First-principles data

formula; symmetry; functional; plasma frequency [eV]; rms Fermi velocity [×10⁵ m/s]; resistivity times mean free path [×10⁻¹⁶ Ω m²]; lowest plasma frequency [eV]; highest plasma frequency [eV]; resistivity times mean free path along best axis [×10⁻¹⁶ Ω m²]
Gd2YMg3Rh2Cu; Amm2, No. 38; DFT (r2SCAN); 3.37; 3.84; 18.4; 2.79; 4.08; 12.2
Au8In3Ge2; C2/m, No. 12; DFT (r2SCAN); 4.74; 7.75; 18.3; 4.44; 4.98; 17.7
Ca2IrPtZn; Imm2, No. 44; DFT (r2SCAN); 4.19; 6.92; 20.6; 3.47; 4.74; 17.3
TbCoGa5; P4/mmm, No. 123; DFT (r2SCAN); 4.82; 7.70; 16.7; 3.62; 5.32; 13.8
Mn2CoRh; Imm2, No. 44; DFT (r2SCAN); 3.15; 3.03; 15.9; 2.02; 3.84; 11.9
AsTeO5; C2/c, No. 15; DFT (r2SCAN); 1.48; 4.51; 107; 0.64; 2.33; 45.6
Fe3PdPt12; P4/mmm; DFT (r2SCAN); 4.71; 4.33; 10.9; 3.89; 5.07; 9.56
Sc3PSe2; C2/m, No. 12; DFT (r2SCAN); 3.64; 4.61; 18.0; 3.05; 3.94; 15.5
BaIrPdIn2; P4/nmm, No. 129; DFT (r2SCAN); 3.99; 5.01; 16.4; 2.95; 4.42; 13.4
SrPt2ZnSi2; P-3m1, No. 164; DFT (r2SCAN); 6.03; 9.74; 13.7; 1.28; 7.33; 9.35
Zr3AgN; Cmcm, No. 63; DFT (r2SCAN); 3.11; 3.16; 17.0; 2.65; 3.75; 13.0
Ag2GeTe4; I-42m; r2SCAN+rVV10; 2.70; 3.26; 23.8; 2.60; 2.89; 23.3
YAgAu3; P21/m; DFT (r2SCAN); 4.57; 7.03; 17.4; 4.20; 5.12; 14.2
Hf2VCo3; R-3m, No. 166; DFT (r2SCAN); 3.78; 2.96; 11.1; 3.58; 4.15; 9.48
Sc5TiN6; C2/m, No. 12; DFT (r2SCAN); 3.95; 6.79; 21.7; 3.78; 4.20; 19.4
LaCuAl3; I-4m2, No. 119; DFT (r2SCAN); 4.24; 6.83; 19.7; 3.54; 4.55; 18.3
CaYCu; I4mm, No. 107; DFT (r2SCAN); 3.61; 4.37; 18.0; 3.56; 3.71; 17.9
Ti6SiN4; Cmcm, No. 63; DFT (r2SCAN); 3.14; 2.83; 15.2; 2.70; 3.59; 11.5
NiPd3Cu6; P21/m, No. 11; DFT (r2SCAN); 4.47; 5.75; 15.0; 4.19; 4.78; 13.9
LiRh; P-6m2, No. 187; DFT (r2SCAN); 6.55; 6.21; 9.02; 0.51; 8.01; 6.02
LiMgPb2; P4/mmm, No. 123; DFT (r2SCAN); 8.66; 14.6; 9.83; 8.62; 8.74; 9.83
SrCe2PuAs4; P2/m, No. 10; r2SCAN+rVV10; 0.51; 0.71; 222; 0.40; 0.59; 136
La2RhPdZn; P21/m, No. 11; DFT (r2SCAN); 2.72; 3.24; 23.6; 2.28; 3.10; 18.9
Cu2MgAlSe4; I-42m; DFT (r2SCAN); 2.15; 2.48; 29.2; 1.66; 2.36; 25.0